DFT results

OFR2 gives Al on the Zn site (4-fold site) in Zn3Ga2Si3N8 (Cmm2, no. 35) (1 in 6) (remark: doubtful) a cell spin magnetic moment of 0.407 Bohr magnetons and a maximum atom-resolved spin moment of 0.032 Bohr magnetons.
vdW-DF-cx predicts that Mo on the Ag site in Ag2CdGeS4 (Pmn21, no. 31) (1 in 8) has a cell spin magnetic moment of 1 Bohr magnetons and a maximum atom-resolved spin moment of 0.592 Bohr magnetons.
r²SCAN gives Ni on the Pt site in TiCoPtAl (R3m, no. 160) (1 in 8) a cell spin magnetic moment of 0.000 Bohr magnetons and a maximum atom-resolved spin moment of 1.694 Bohr magnetons.
PBEsol predicts that a neutral Hf vacancy (site 2 of 3) in Hf2TiN2O3 (Amm2) (48-atom cell) (remark: doubtful: the moment doesn't fit the electron count, so bands are partly filled on this k-mesh) has a cell spin magnetic moment of 1.888 Bohr magnetons and a maximum atom-resolved spin moment of 0.314 Bohr magnetons.
v2-sregTM predicts that Hg substituting for Ga in D03 Fe3Ga (Fm-3m) (25% Hg) has a cell spin magnetic moment of 26.41 Bohr magnetons and a maximum atom-resolved spin moment of 2.433 Bohr magnetons.
rev-vdW-DF2 gives a neutral Al vacancy (4-fold site) in MgInAlO4 (Cm) (28-atom cell) a cell spin magnetic moment of 2.999 Bohr magnetons and a maximum atom-resolved spin moment of 0.590 Bohr magnetons.
LDA gives a neutral H vacancy (1-fold site) in K3PdH5 (P4/mbm) (36-atom cell) a cell spin magnetic moment of 1 Bohr magnetons and a maximum atom-resolved spin moment of 0.299 Bohr magnetons.
PBEsol predicts that Cu on the Al site (6-fold site) in sillimanite (Al2SiO5) (1 in 8) has a cell spin magnetic moment of 2 Bohr magnetons and a maximum atom-resolved spin moment of 0.996 Bohr magnetons.